DFT results

PBE+U run on alpha-diiron trioxide finished: density = 5.07 g/cm³; vs observed: density = 5.26 g/cm³ (α (hematite))
r2SCAN meta-GGA run on KBaRuO4 (potassium barium ruthenium oxide) (Cmcm) finished: density = 5.50 g/cm³, energy above competing phases = 16 meV/atom, cohesive energy = 4.84 eV/atom